Simulation summary

thortveitite-type scandium pyrosilicate, (001) biaxial strain, ε = -2% by PET-OMAD-S (machine-learned potential) → E<sub>strain</sub> 6.563 meV atom⁻¹, avg. in-plane stress (+ = tension) -4.710 GPa
rhombohedral ZnMg<sub>4</sub>O<sub>5</sub> (No. 166), uniaxial [0001] strain of -1.5%, laterally clamped by rigid-ion Morse (force field) → E<sub>strain</sub> 2.111 meV atom⁻¹, uniaxial stress (tension positive) -4.839 GPa